Computed values

CsSbSe2 [P21/c], (100) surface by r2SCAN+rVV10 → surface formation energy 0.20 J/m²